At the r²SCAN+rVV10 level, tetragonal (P42/nmc) Hf0.5Zr0.5O2 with Mg on 3.12% of the cation sites and compensating vacancies on 1.56% of the O sites (clamped to the polar phase's (001) plane at -1% biaxial strain, in its own lowest orientation, one quasi-random Zr16Hf15MgO63 cell) (remark: this method missed its lab check) shows a direction-averaged clamped-strain static permittivity of 50.8, a static κ normal to the film at fixed strain, in-plane fourfold axis of 69.9, a lowest principal static dielectric constant at constant strain of 18.5, a median principal value of the static relative permittivity tensor, constant strain of 63.7 and an ε_max^S (static, largest principal value) of 70.3.

According to HSE, Ti-substituted Pca2₁ ZrO2, 9.38% of cation sites (fully relaxed, single Zr29Ti3O64 SQS) has a direction-averaged clamped-strain static permittivity of 28.2, a static dielectric constant for E ∥ a (long axis), clamped cell of 22.0, a b-axis static k value at fixed strain of 30.7 and a static k value along the polar c axis at fixed strain of 32.0.

According to LDA, rutile TiO2 with 2 Ti replaced by Al and 1 oxygen vacancy in a supercell of 8 formula units (lowest arrangement found, (110) film strained 50% of the way to the lattice of SnO2, space group Cm, the ideal rutile cell's axes a ≤ b, single domain at 0 K and fixed strain) (remark: the same calculation in r2SCAN+rVV10 missed its lab check; functionals disagree on whether it's polar; the cell is polar, so this may be a frozen ferroelectric's response; undoped rutile TiO2 comes out much too soft) has a Tr(ε_static)/3 of 70.4, a total (electronic + ionic) out-of-plane dielectric constant of 69.0, a static relative permittivity along the a axis of 88.6, a static relative permittivity along the b axis of 88.6 and an εc(0) of 33.9.

At the LDA level, ZrO2:Mn (6.25 cat%) in the monoclinic P21/c phase with compensating V_O on 3.12% of sites (fully relaxed, single Zr30Mn2O62 SQS) shows a direction-averaged clamped-strain static permittivity of 19.2, a lowest principal static dielectric constant at constant strain of 16.3, a median principal value of the static relative permittivity tensor, constant strain of 19.9 and an ε_max^S (static, largest principal value) of 21.4.

At the GGA-PBEsol level, perovskite-structured SrZrO3 (monodomain P21/m phase under -2% (001) epitaxial strain, pseudocubic axes chosen so that a ≤ b, 0 K, lattice vectors fixed) (remark: not checked against measurements) shows a Tr(ε_static)/3 of 35.5, a total (electronic + ionic) out-of-plane dielectric constant of 46.9, a static relative permittivity along the a axis of 27.9, a static relative permittivity along the b axis of 31.7 and an εc(0) of 46.9.

According to r²SCAN, Ce-substituted HfO2 (monoclinic, P21/c) with a Ce cation fraction of 6.25% (coherent with the (111) plane of the polar phase at -1% biaxial strain, in its own most stable orientation, one SQS supercell (Hf30Ce2O64)) (remark: not checked against measurements; the monoclinic phase is strongly distorted) has a direction-averaged clamped-strain static permittivity of 26.0, a static relative permittivity perpendicular to the film, strain fixed, long axis ~55° and twofold axis ~55° from the normal, normal in its acute angle of 23.2, an average ion-clamped dielectric constant ε∞ of 4.67, a lowest principal static dielectric constant at constant strain of 16.2, a median principal value of the static relative permittivity tensor, constant strain of 23.7 and an ε_max^S (static, largest principal value) of 38.0.

At the r²SCAN+rVV10 level, the tetragonal (P42/nmc) phase of HfO2 doped with Al on 12.5% of cation sites, with 3.12% of the O sites vacant for charge compensation (coherent with the (111) plane of the polar phase at 0% biaxial strain, in its own most stable orientation, one SQS supercell (Hf28Al4O62)) (remark: this method missed its lab check; the tetragonal cell is distorted, and is tetragonal only on average) shows a direction-averaged clamped-strain static permittivity of 23.0, a clamped out-of-plane static dielectric constant, with the fourfold axis tilted about 55° from the normal of 23.2, a lowest principal static dielectric constant at constant strain of 18.1, a median principal value of the static relative permittivity tensor, constant strain of 23.6 and an ε_max^S (static, largest principal value) of 27.4.

According to GGA-PBEsol, vacancy-compensated Nd-doped Pca2₁ ZrO2, Nd on 6.25% of cation sites and vacancies on 1.56% of O sites (fully relaxed, single Zr30Nd2O63 SQS) has a direction-averaged clamped-strain static permittivity of 27.2, a static dielectric constant for E ∥ a (long axis), clamped cell of 22.9, a b-axis static k value at fixed strain of 28.9 and a static k value along the polar c axis at fixed strain of 29.7.

At the r²SCAN+rVV10 level, Sn-substituted ZrO2 (monoclinic, P21/c) with a Sn cation fraction of 12.5% (fully relaxed, single Zr28Sn4O64 SQS) shows a direction-averaged clamped-strain static permittivity of 19.3, a lowest principal static dielectric constant at constant strain of 15.8, a median principal value of the static relative permittivity tensor, constant strain of 20.1 and an ε_max^S (static, largest principal value) of 22.0.

According to r²SCAN+rVV10 with PBEsol's Born charges and ε∞, NaCl-type MgO with 4 Be substituted for Mg per 16 formula units (one quasi-random cell, (001) film at -1% biaxial strain, space group P1, pseudocubic axes a ≤ b, single domain at 0 K and fixed strain) (remark: this method missed its lab check; r2SCAN+rVV10 misses the rise in permittivity seen in real (Be,Mg)O films) has a Tr(ε_static)/3 of 9.61, a total (electronic + ionic) out-of-plane dielectric constant of 10.8, a static relative permittivity along the a axis of 8.77, a static relative permittivity along the b axis of 9.26 and an εc(0) of 10.8.

According to r²SCAN+rVV10, Hf0.5Zr0.5O2:Sc,Ta (12.5 and 12.5 cat%, respectively) in the monoclinic P21/c phase (fully relaxed, single Hf12Zr12Sc4Ta4O64 SQS) has a direction-averaged clamped-strain static permittivity of 19.2, a lowest principal static dielectric constant at constant strain of 15.6, a median principal value of the static relative permittivity tensor, constant strain of 20.1 and an ε_max^S (static, largest principal value) of 21.9.

According to r²SCAN+rVV10, tetragonal (P42/nmc) HfO2 with Er on 6.25% of the cation sites and compensating vacancies on 1.56% of the O sites (clamped to the polar phase's (111) plane at +2% biaxial strain, in its own lowest orientation, one quasi-random Hf30Er2O63 cell) (remark: this method missed its lab check; the tetragonal cell is distorted, and is tetragonal only on average) has a direction-averaged clamped-strain static permittivity of 27.4, a clamped out-of-plane static dielectric constant, with the fourfold axis tilted about 55° from the normal of 24.0, a lowest principal static dielectric constant at constant strain of 19.2, a median principal value of the static relative permittivity tensor, constant strain of 28.2 and an ε_max^S (static, largest principal value) of 35.0.